{"formula": "Th at the Ir(111)/TiN(111) coincidence interface with Ti-terminated TiN", "case": "on the most loosely packed Ir site, 1.02 nm²/solute, 16:13 matched surface cells, rotated 13.9°, TiN strained by 0.8%/0.8%", "xc": "r²SCAN", "remark": "not checked against measurements; an idealized interface, with no sites tried inside the TiN", "impurity segregation energy with respect to the substitutional position in bulk Ir (negative = attractive) [eV]": 1.13}
{"formula": "fcc Ir Σ3(112)[11̄0] symmetrical tilt grain boundary with Mn solute", "case": "1 solute atom per 0.72 nm²", "xc": "GGA-PBEsol", "remark": "the same calculation in r2SCAN missed its lab check", "segregation energy at the preferred site with respect to the substitutional position in bulk Ir (negative = exothermic) [eV]": -0.02}
{"formula": "F at the coherent interface of Ir(111) with Ru(0001)", "case": "substituting for Ir 3.3 Å from the interface plane, one solute atom per 0.77 nm², matched at 1:1 surface cells, rotated by 0°, Ru strained by 0.5% and 0.5%", "xc": "r²SCAN", "remark": "not checked against measurements; an idealized interface, with no sites tried inside the Ru", "impurity segregation energy with respect to the substitutional position in bulk Ir (negative = attractive) [eV]": -0.19}
{"formula": "Cu at the Ir(111)/β-Si₃N₄(0001) coincidence interface", "case": "1 solute per 1.60 nm², 25:3 surface unit cell match, twist angle 30°, Si₃N₄ strain 3.2% and 3.2%", "xc": "GGA-PBEsol", "remark": "not checked against measurements; an idealized interface, with no sites tried inside the Si3N4", "segregation energy at the preferred site with respect to the substitutional position in bulk Ir (negative = exothermic) [eV]": -0.82}